Calculated properties

Crystal	Space group	Case	Functional	Remark	Result
Ag	Fm-3m	Hf on Ag's site at the coherent twin boundary on (111), relative to its site in the bulk	RPBE on rescaled r2SCAN geometries (VASP)	not checked against measurements	relative energy of the site with local hexagonal stacking at a distance of 0.0 Å from the middle of the fault 0.017 eV; E_seg (cubic stacking, 2.4 Å from the fault midplane) -0.003 eV
Au	#225	tellurium on a gold site at a coherent twin boundary (CTB) on (111), relative to its site in the bulk	r2SCAN (VASP)	not checked against measurements	relative energy of the site with local hexagonal stacking at a distance of 0.0 Å from the middle of the fault -0.066 eV; E_seg (cubic stacking, 2.4 Å from the fault midplane) -0.058 eV; E_seg (cubic stacking, 4.8 Å from the fault midplane) -0.006 eV
InP	#216	boron on an indium site at a coherent twin boundary (CTB) on (111), a rotation twin, charge 0, relative to its site in the bulk	HSE06 on r2SCAN geometries (VASP)	not checked against measurements; a relaxation didn't converge	segregation energy E_seg (negative if favourable) in locally hexagonal stacking, 1.3 Å from the fault centre on the anion-face side 0.046 eV; E_seg (cubic stacking, 2.1 Å from the fault midplane toward the cation face) -0.018 eV
SiC	#186	substitutional O on the Si site at the (3,1) single Shockley stacking fault on the (0001) plane, 4H polytype, Zhdanov numbers counted towards the Si face, charge 0, relative to its hexagonal site in the bulk	r2SCAN (VASP)	not checked against measurements	relative defect energy ΔE at a cubic (k) site 0.9 Å from the fault mid-plane towards the anion-polar face 0.012 eV; E_seg (hexagonal stacking, 1.6 Å from the fault midplane toward the cation face) -0.008 eV; relative defect energy ΔE at a cubic (k) site 3.5 Å from the fault mid-plane towards the anion-polar face 0.018 eV; E_seg (hexagonal stacking, 4.1 Å from the fault midplane toward the cation face) -0.013 eV; relative defect energy ΔE at a cubic (k) site 13.5 Å from the fault mid-plane towards the anion-polar face 0.032 eV
C	Fd-3m	Se on C's site at the intrinsic stacking fault on (111), charge 0, relative to its site in the bulk	HSE06 on r2SCAN geometries (VASP)	not checked against measurements; a lower structure may be missing	relative energy of the site with local hexagonal stacking at a distance of 0.3 Å from the middle of the fault -0.706 eV; relative energy of the site with local hexagonal stacking at a distance of 1.8 Å from the middle of the fault -0.422 eV
GaP	#216	Li in an interstitial site at the coherent twin boundary with (111) twin plane, a rotation twin, charge +1, relative to its lowest site in the bulk on the polar fault's lower-energy side	PBEsol on rescaled r2SCAN geometries (VASP)	not checked against measurements; a relaxation didn't converge; uncertain by about 0.005 eV from the potential step across the fault	relative defect energy ΔE at a site neighbouring 4 P, 2.8 Å from the fault mid-plane on the anion-face side -0.012 eV
CdSe	#186	Zn replacing Cd at the I2 fault, (0001) plane,, charge 0, relative to its site in the bulk	PBEsol on rescaled r2SCAN geometries (VASP)	not checked against measurements	E_seg (cubic stacking, 0.4 Å from the fault midplane toward the cation face) -0.005 eV; relative defect energy ΔE at a cubic (k) site 3.1 Å from the fault mid-plane towards the anion-polar face -0.008 eV
AlSb	F-43m	O on Sb's site at the intrinsic stacking fault on (111), charge +1, relative to its site in the bulk on the polar fault's lower-energy side	r2SCAN (VASP)	not checked against measurements; uncertain by about 0.005 eV from the potential step across the fault	segregation energy E_seg (negative if favourable) in locally hexagonal stacking, 0.5 Å from the fault centre on the anion-face side -0.029 eV; E_seg (hexagonal stacking, 3.1 Å from the fault midplane toward the cation face) -0.038 eV; relative defect energy ΔE at a cubic (k) site 4.0 Å from the fault mid-plane towards the anion-polar face 0.029 eV; relative defect energy ΔE at a cubic (k) site 11.2 Å from the fault mid-plane towards the anion-polar face 0.007 eV